Simulation summary

DD-r2SCAN gives Cl on N's site in wurtzite AlN [P63mc] (net spin 0 μB at charge 0 and 1 μB at charge -1) (remark: such values missed their lab check) a vertical emission energy if radiative (electron capture at charge 0) of 0.07 eV, a vertical photoionization energy (electron release from charge -1) of 1.61 eV, a vertical emission energy if radiative (hole capture at charge -1) of 5.03 eV and a vertical photoionization energy (hole release from charge 0) of 6.58 eV.
r2SCAN+rVV10 predicts that the etch step Cl2(g) → Cl (on a further Ge) + Cl (on a further Si), with the surface's Si-Ge parted (the first reaction of Cl2 near the Ge-Si back bond of (*Ge)(*Si)(*SiH)GeH) on Si0.5Ge0.5(100)-(2×1), with one H on each dimer atom (at a site with one Ge that starts bonded to H at 1.54, Si at 2.40, Si at 2.46 and Ge at 2.44 Å, 1.22 nm² cell) (remark: not checked against measurements; one random arrangement of the alloy) has an adsorption energy before reaction (negative if bound) of -0.30 eV and a reaction energy (from the separated reactants to the product) of -3.19 eV.
PBEsol gives perovskite BaZrO$_3$ with 1 La and 1 Na both substituting for Ba per 8 formula units (lowest-energy arrangement found, stress-free, space group P-4m2, pseudocubic axes with a ≤ b ≤ c, single domain at 0 K, clamped strain) (remark: not checked against measurements) a permittivity between fields of ±1 MV/cm (along c) of 69.8, a polarization induced by 1 MV/cm (along c) of 6.09 μC/cm² and an energy density stored at 1 MV/cm (along c) of 3.15 J/cm³.
r2SCAN+rVV10 gives GaN(10-10), with one OH on each top Ga and one H on each top N, after adsorbing 6.1 HF per nm² (0.99 nm² cell) (remark: a rebuilt layer, which a real surface needn't reach; from a provisional projection) a mean ICOHP of the intact back bonds to N before the modification (surface Ga bonded to 2 F of the added atoms) of -5.52 eV and a mean ICOHP of the intact back bonds to N after the modification (surface Ga bonded to 2 F of the added atoms) of -5.19 eV.
RPBE//r2SCAN+rVV10 gives the etch step SF4(g) → F (on 3 Mo) + SF3 (near the surface, with no covalent bond to it) (SF4 breaking its S-F bond) on monolayer MoS$_2$ with one in 16 top-layer S atoms missing (periodic slab with a lateral area of 1.40 nm²) (remark: not checked against measurements; the path was followed in a higher electronic state) an activation barrier (from the adsorbed state) of 1.22 eV, a transition-state energy (relative to the separated reactants) of 1.40 eV, a reverse barrier of 1.28 eV and an overall barrier (largest rise from any state to a later one) of 1.40 eV.
ωB97M-V/SMD//B3LYP-D4 gives the first TS of aqueous H$_2$O$_2$-mediated Al-As bond oxidation in the AlAs model cluster Al(OH)$_2$(H$_2$O)-AsH$_2$ (3 further explicit waters, etchant at 1 mol/L, multistep oxidation; at this point: Al-O forms) a Al-As Wiberg bond order (bond to the leaving group) of 0.81, an intrinsic atomic orbital charge on the central Al of 1.29 e, an intrinsic atomic orbital charge on the leaving As of -0.31 e and a Al-O Wiberg bond order (forming bond) of 0.12.
LDA gives perovskite CaTiO$_3$:Nd,Al (3 Nd_Ca + 3 Al_Ti per 8 f.u.) (one stress-free quasi-random supercell, space group: P1, pseudocubic axes: a ≤ b ≤ c, single domain, temperature: 0 K, strain: fixed) (remark: the same calculation in r2SCAN+rVV10 missed its lab check; the perovskite cell's tilts and polarity may come from its cation order; the cell is polar, so this may be a frozen ferroelectric's response; r2SCAN+rVV10 overestimates undoped CaTiO3's permittivity) a lowest principal static permittivity of 35.8, a middle principal static permittivity of 53.0 and a highest principal static permittivity of 63.1.
LAK on r2SCAN geometries gives an O atom (bonded to 2 Ga and 1 Zn; 2.96 Å from the defect) at an O vacancy holding one H (charge -1; as H on metal; the missing O was bonded to 1 Ga and 2 Zn; nearest metals Ga at 1.7 Å, Zn at 2.0 Å, Zn at 2.3 Å, Zn at 2.8 Å and Ga at 3.6 Å) in amorphous Ga-Zn oxide (Ga:Zn = 1:1) (remark: such values missed their lab check; a learned potential made the glass; it may ionize in a larger cell; metals trap two of the electrons) a quadrupole coupling C_Q of ¹⁷O of 4.47 MHz.